DFT results

Formula & Symmetry & System & Method & Result \\
\hline
wurtzite ZnO & P63mc & S on O's site next to Sn on Zn's site, charge +2 & DFT-r2SCAN & Zn Bader charge (one atom, 6.2 Å from the defect center) 1.24 e \\
indium gallium zinc oxide (InGaZnO4) & P2/m & Ga_{Zn} center, Ga and Zn ordered in rows, charge +1, atom: Zn with 5 O at 1.95 to 2.42 Å, 3.3 Å from the defect & DFT-r2SCAN & net Bader charge on Zn in the ground state 1.32 e; Zn Bader charge variation ΔQ with respect to the perfect lattice -0.01 e \\
single Zn atom on freestanding monolayer 1H-WS2 with one W and its six coordinating S atoms removed & - & relaxed adsorption geometry & r2SCAN+rVV10 & net Bader charge of Zn 0.05 e; Hirshfeld moment on Zn 0.03 μB; total magnetization 2 μB; shortest Zn-W distance 2.99 angstrom \\